Simulation summary

- Pd₂CoMn in Pmmm, biaxially strained by +2.4% in the (100) plane: PET-OMat-S (machine-learned potential) volume 14.5 Å³/atom